First-principles data

monoclinic Ga6P4SbAs [Cm, #8] by MACE-MPA-0+D3(BJ) (machine-learned potential) => bulk modulus K 79 GPa
In4AlBN6 [P3m1], at 8 GPa by HSE06@PBE => calculated lowest direct bandgap 1.179 eV
monoclinic ordered Si0.5Ge0.5 [Cm, #8], +1.2% equibiaxial strain in (001) by GGA-PBEsol => calculated lowest direct bandgap 0.583 eV
ordered W0.5Mo0.5O3, two-dimensional structure by r2SCAN meta-GGA (remark: doubtful) => IP 8.95 eV
trigonal Mo2Nb2CP3 [P3m1, #156] by vdW-DF => average volume per atom 14.7 Å^3/atom
B2 AlCo [Pm-3m, #221] by BLYP (remark: doubtful) => Fermi-surface average of vF 2.709 10⁵ m/s
Ta3VO10 [Pm], -1.5% biaxial strain in the (100) plane by GGA-PBEsol => average volume per atom 13.1 Å^3/atom
rhombohedral Mn4MgS6 [R-3, #148], -1.2% equibiaxial strain in (0001) by WC => net magnetic moment μ 0.03 μB/atom
cubic GeTe by optB88-vdW => calculated energy band gap 0.44 eV; vs lab value: GeTe (amorphous): optical gap = 0.7 eV (amorphous)
rhombohedral Cu2Ni2Co [R3m, #160] by EAM (force field) => average volume per atom 11.3 Å^3/atom
AlB2Sb3 [P-6m2] by PBE+D3(BJ) => theoretical density 5.227 g/cm3, ⟨dNN⟩ 2.238 Å, lattice parameter along the a axis 3.700 Å, c-axis lattice parameter 22.18 Å, mean bond length between the Sb site and its 3 nearest neighbours 2.368 Å
Zr2PtNiSn2 [R3m], +3% uniaxial strain along [1-100], other dimensions held by GGA-PBE => calculated energy band gap 0.59 eV
rhombohedral NbTaLiNaO6 [R3, #146], +3.6% equibiaxial strain in (0001) by HSE06@PBE => calculated energy band gap 4.88 eV
hexagonal InTaZrC [P-6m2, #187] by rev-vdW-DF2 (remark: doubtful: it includes the strain energy of another functional's geometry) => formation energy -0.61 eV atom⁻¹
tetragonal FeCl2 [P42/mnm, #136], -1.6% equibiaxial strain in (001) by GGA-PBE (remark: not the ground state; doubtful) => DOS within ~0.2 eV of EF 1.200 states/eV per atom, energy relative to the unstrained structure 1.715 meV per atom
orthorhombic Al7Fe5Tm [Imm2, #44] by GGA-PBE => formation energy -0.40 eV atom⁻¹
tetragonal Ti2SnBaO6 [P4/mmm, #123] by r2SCAN meta-GGA => calculated energy band gap 1.68 eV
Y2AuCuSb4 [P-4m2], +1% biaxial strain in the (001) plane by GGA-PBEsol => average volume per atom 22.8 Å^3/atom
monoclinic TaSi4C5 [Cm, #8] by GFN1-xTB (tight binding) => average volume per atom 11.8 Å^3/atom
monoclinic CuNiSe2S2 [P2/m, #10], uniaxially strained by +1% along [001] by GGA-PBEsol => lattice parameter along the a axis 4.772 Å, unit cell dimension b 3.627 Å, c-axis lattice parameter 5.805 Å, theoretical density 5.691 g/cm3, ⟨dNN⟩ 2.295 Å, shortest S nearest-neighbour distance 2.104 Å
B19 MoIr [Pmma] by GGA-PBEsol => formation energy -0.35 eV atom⁻¹
hexagonal AlBP2 [P-62m, #189] by rev-vdW-DF2 => calculated energy band gap 0.00 eV
orthorhombic ScYBN3 [Imm2, #44] by PBEsol0 => calculated energy band gap 2.50 eV
orthorhombic Ni3CoHf2Si4 [C222, #21], +0.75% equibiaxial strain in (001) by SevenNet-0 (machine-learned potential) => energy relative to the unstrained structure 1.125 meV per atom, average in-plane stress (σxx + σyy)/2 (tensile > 0) 1.780 GPa